Simulation summary

Task: estimate the transition-state theory on rev-vdW-DF2//r2SCAN+rVV10 result for the ligand transfer F* + GaCl3 → Cl* + GaFCl2, which hands Cl to the added Al atom (originally bonded to 5 F) on α-AlF3(01-12) with one added AlF3 unit (1.92 nm² cell) (remark: r2SCAN+rVV10 missed its lab check on barriers; a higher saddle may lie on the way; a lower path may exist; the barrier may be largely the molecule's release from another site; the products lie above the transition state).
Answer: log10 of the gas-surface reaction rate per open site in s⁻¹ at 1 Torr and 350 °C, gas phase as the initial state -1.5, log10 of the unimolecular rate constant in s⁻¹ at 150 °C, adsorbed state to transition state -7.6, log10 of the unimolecular rate constant in s⁻¹ at 250 °C, adsorbed state to transition state -3.5 and log10 of the unimolecular rate constant in s⁻¹ at 350 °C, adsorbed state to transition state -0.7

Q: What does transition-state theory on HSE06-D3(BJ)//r2SCAN+rVV10 with a ωB97M-V cluster correction give for the etch step H2O2(g) → H2O (near the surface, with no covalent bond to it) + O (on the site's own Si and its neighbour Ge), with the surface's Si-Ge (the named bond) parted (the first reaction of H2O2 near the Si-Ge dimer bond of (*Ge)2(*GeH)SiH; Ge in place of three of the site's Si neighbours) on (2×1) Si(100) with H on every dimer atom, one each (1.18 nm² cell) (remark: r2SCAN+rVV10 missed its lab check on barriers; another bond may react more easily)?
A: The log10 of the gas-surface reaction rate per open site in s⁻¹ at 1 Torr and 25 °C, gas phase as the initial state is -15.9, the log10 of the gas-surface reaction rate per open site in s⁻¹ at 1 Torr and 250 °C, gas phase as the initial state is -8.0, the log10 of the gas-surface reaction rate per open site in s⁻¹ at 1 Torr and 600 °C, gas phase as the initial state is -3.6, the log10 of the unimolecular rate constant in s⁻¹ at 25 °C, adsorbed state to transition state is -9.4 and the log10 of the unimolecular rate constant in s⁻¹ at 250 °C, adsorbed state to transition state is -0.3.

Task: estimate the transition-state theory on HSE06-D3(BJ)//r2SCAN+rVV10 with a ωB97M-V cluster correction result for the etch step Cl2(g) → 2 Cl (together on the site's own Si), with the surface's Ge-Si (the named bond) and Si-Cl parted (the first reaction of Cl2 near the Si-Ge back bond of (*Ge)(*Si)SiCl2; once the site has reacted with 1 Cl2) on Si0.5Ge0.5(100)-(2×1) with one Cl per dimer atom (1.22 nm² cell) (remark: r2SCAN+rVV10 missed its lab check on barriers; a higher saddle may lie on the way; another bond may react more easily; includes the strain of a crowded layer; one random arrangement of the alloy).
Answer: log10 of the gas-surface reaction rate per open site in s⁻¹ at 1 Torr and 25 °C, gas phase as the initial state -14.7, log10 of the gas-surface reaction rate per open site in s⁻¹ at 1 Torr and 250 °C, gas phase as the initial state -7.3, log10 of the gas-surface reaction rate per open site in s⁻¹ at 1 Torr and 600 °C, gas phase as the initial state -3.3, log10 of the unimolecular rate constant in s⁻¹ at 25 °C, adsorbed state to transition state -8.2 and log10 of the unimolecular rate constant in s⁻¹ at 250 °C, adsorbed state to transition state 0.3

Task: estimate the transition-state theory on r2SCAN+rVV10 result for the etch step (*O)2SiF2 + HCl(g) → (*O)SiClF2 + *OH (HCl breaking the Si-O back bond; once the site has reacted with 1 HF) on amorphous SiO2 slab with an areal density of 4.1 OH per nm² (at a site where one Si atom starts bonded to F at 1.57, F at 1.57, O at 1.61, O at 1.61 Å, 1.45 nm² cell) (remark: this method missed its lab check on barriers; one patch of a glass that a learned potential made; one site of one small amorphous model; the surface is metastable, as it has a lower form).
Answer: log10 of the gas-surface reaction rate per open site in s⁻¹ at 1 Torr and 25 °C, gas phase as the initial state -14.1, log10 of the gas-surface reaction rate per open site in s⁻¹ at 1 Torr and 250 °C, gas phase as the initial state -7.3, log10 of the gas-surface reaction rate per open site in s⁻¹ at 1 Torr and 600 °C, gas phase as the initial state -3.7, log10 of the unimolecular rate constant in s⁻¹ at 25 °C, adsorbed state to transition state -12.1, log10 of the unimolecular rate constant in s⁻¹ at 250 °C, adsorbed state to transition state -1.8 and log10 of the unimolecular rate constant in s⁻¹ at 600 °C, adsorbed state to transition state 3.6

Q: What does transition-state theory on r2SCAN+rVV10 give for the reaction NH3(g) + CH3* → NH2* + CH4(g) (exchange with a surface group; the molecule's H atom bonds to the surface group's C atom, and the rest of the molecule stays on the surface) at a surface Ga atom on otherwise clean GaN(10-10) under −3.0% in-plane strain (a neighbouring N bears H, 1.24 nm² cell) (remark: not checked against measurements)?
A: The common logarithm of the barrier-crossing frequency per free site, in s⁻¹, from the gas at 1 Torr and 700 °C is 2.9, the common logarithm of the barrier-crossing frequency per free site, in s⁻¹, from the gas at 1 Torr and 900 °C is 2.8, the common logarithm of the barrier-crossing frequency per free site, in s⁻¹, from the gas at 1 Torr and 1100 °C is 2.8, the log10 of the rate coefficient in s⁻¹ for crossing the barrier out of the adsorbed state at 700 °C is 5.4, the log10 of the rate coefficient in s⁻¹ for crossing the barrier out of the adsorbed state at 900 °C is 6.8 and the log10 of the rate coefficient in s⁻¹ for crossing the barrier out of the adsorbed state at 1100 °C is 7.7.

Task: estimate the transition-state theory on r2SCAN+rVV10 result for the etch step *PH + HBr(g) → Br (on 2 In) + *PH-H (HBr splitting its H-Br bond) on InP(100)-(2×2), ending in P dimers with one H each (1.39 nm² cell) (remark: not checked against measurements).
Answer: log10 of the gas-surface reaction rate per open site in s⁻¹ at 1 Torr and 25 °C, gas phase as the initial state 1.9, log10 of the gas-surface reaction rate per open site in s⁻¹ at 1 Torr and 250 °C, gas phase as the initial state 2.3, log10 of the gas-surface reaction rate per open site in s⁻¹ at 1 Torr and 600 °C, gas phase as the initial state 2.6, log10 of the unimolecular rate constant in s⁻¹ at 25 °C, adsorbed state to transition state 3.8, log10 of the unimolecular rate constant in s⁻¹ at 250 °C, adsorbed state to transition state 7.6 and log10 of the unimolecular rate constant in s⁻¹ at 600 °C, adsorbed state to transition state 9.7

Task: estimate the transition-state theory on r2SCAN+rVV10 result for the etch step (*Ge)2(*GeF)GeF + HF(g) → (*Ge)(*GeF)GeF2 + *GeH (HF breaking the Ge-Ge back bond) on (2×1) Ge(100) with one fluorine atom chemisorbed on each atom of the surface dimers (1.28 nm² cell) (remark: this method missed its lab check on barriers).
Answer: log10 of the elementary-step rate per free surface site in s⁻¹ from the gas at p = 1 Torr and T = 25 °C -14.2, log10 of the elementary-step rate per free surface site in s⁻¹ from the gas at p = 1 Torr and T = 250 °C -6.8, log10 of the elementary-step rate per free surface site in s⁻¹ from the gas at p = 1 Torr and T = 600 °C -2.8, common logarithm of the rate coefficient in s⁻¹ for crossing the barrier from the adsorbed state at 25 °C -13.8, common logarithm of the rate coefficient in s⁻¹ for crossing the barrier from the adsorbed state at 250 °C -2.5 and common logarithm of the rate coefficient in s⁻¹ for crossing the barrier from the adsorbed state at 600 °C 3.5

Task: estimate the transition-state theory on r2SCAN+rVV10 result for the etch step SOCl2(g) → Cl (on 1 Ti) + SOCl (on 1 O and 1 Ti) (SOCl2 breaking its S-Cl bond) on pristine anatase TiO2(101) (1.16 nm² cell) (remark: not checked against measurements).
Answer: log10 of the elementary-step rate per free surface site in s⁻¹ from the gas at p = 1 Torr and T = 250 °C 3.4, log10 of the elementary-step rate per free surface site in s⁻¹ from the gas at p = 1 Torr and T = 600 °C 2.3, common logarithm of the rate coefficient in s⁻¹ for crossing the barrier from the adsorbed state at 25 °C 4.8, common logarithm of the rate coefficient in s⁻¹ for crossing the barrier from the adsorbed state at 250 °C 7.9 and common logarithm of the rate coefficient in s⁻¹ for crossing the barrier from the adsorbed state at 600 °C 9.6

Task: estimate the transition-state theory on RPBE//r2SCAN+rVV10 result for the reaction PH3(g) → PH2* + H* (dissociative adsorption) at the two atoms of one dimer (bare Si and bare Si) on clean Si(001)-(2×1) with one subsurface Sn atom just below the reaction site (2.36 nm² cell) (remark: r2SCAN+rVV10 missed its lab check on barriers).
Answer: common logarithm of the barrier-crossing frequency per free site, in s⁻¹, from the gas at 1 Torr and 400 °C 2.0, common logarithm of the barrier-crossing frequency per free site, in s⁻¹, from the gas at 1 Torr and 600 °C 2.1, common logarithm of the barrier-crossing frequency per free site, in s⁻¹, from the gas at 1 Torr and 800 °C 2.2 and common logarithm of the barrier-crossing frequency per free site, in s⁻¹, from the gas at 1 Torr and 1000 °C 2.3

Q: What does transition-state theory on rev-vdW-DF2//r2SCAN+rVV10 give for the etch step (*C)3SiH + NF2(g) → (*C)3Si• + NHF2(g) (NF2• taking H) on 4H-SiC(0001):H (1 H per top Si) (0.98 nm² cell) (remark: r2SCAN+rVV10 missed its lab check on barriers; on the hexagonally stacked one of this polytype's two terraces; semilocal DFT tends to lower or remove radicals' barriers; the products lie above the transition state)?
A: The log10 of the elementary-step rate per free surface site in s⁻¹ from the gas at p = 1 Torr and T = 25 °C is -5.4, the log10 of the elementary-step rate per free surface site in s⁻¹ from the gas at p = 1 Torr and T = 250 °C is -2.0, the log10 of the elementary-step rate per free surface site in s⁻¹ from the gas at p = 1 Torr and T = 600 °C is 0.1 and the common logarithm of the rate coefficient in s⁻¹ for crossing the barrier from the adsorbed state at 25 °C is 3.1.